C2H6S2 in #19, shear strain of +4.5% between the [100] and [010] directions by HSE06+D3(BJ) → electron band mass 1.53 m_e
TaW4Cr4 in I4/mmm, at 12 GPa by r2SCAN+rVV10 → N(E) within ~0.2 eV of E_F 0.490 states/eV per atom
Ag2CrGaO4 in #12 by PBEsol+DMFT → calculated band gap 1.65 eV
MgYNO in #29 by GGA-PBEsol → formation energy -2.24 eV/atom
HfO2 in P42/nmc, -0.8% uniaxial strain along [110] by r²SCAN → strain energy per atom 1.130 meV per atom, uniaxial tensile stress (negative in compression) -3.866 GPa
Cs2Na2HfS4 in #21 by HSE → calculated E_g^dir 4.141 eV
Na2ZnF4 in #139 by HSE → cell volume per atom 13.5 Å3/atom
ordered In0.875Ga0.125Se0.5S0.5 in #156, +1.5% (0001) biaxial strain by TM → calculated band gap 0.59 eV
NbNi3 in Pmmn, -1% uniaxial strain along [100] by GGA-PBEsol → N(E) within ~0.2 eV of E_F 0.646 states/eV per atom, strain energy per atom 1.188 meV per atom, uniaxial tensile stress (negative in compression) -3.119 GPa
LuNi3Si2 in #191, +1.5% (0001) biaxial strain, out-of-plane dimension fixed by r²SCAN → N(E) within ~0.2 eV of E_F 0.593 states/eV per atom, strain energy per atom 6.353 meV per atom, average of the two in-plane principal stresses (tension taken as positive) 5.138 GPa
NiGeO3 in #148, R-3 ordered phase, 62% dissimilar pairs by GGA-PBEsol (remark: not the ground state) → B_0 192 GPa
Sc2Ni2Zn in #71 by SevenNet-0 (machine-learned potential) → cell volume per atom 16.1 Å3/atom